Computed values

Q: What does r2SCAN meta-GGA give for substitutional C (on Si) at the (011) twin interface in Strukturbericht C54 TiSi<sub>2</sub> (0.88 solute atoms per nm², with a the shortest axis and c the longest) (remark: not checked against measurements)?
A: The segregation energy relative to the equivalent site in bulk TiSi<sub>2</sub> (negative if bound), most stable site is -0.54 eV.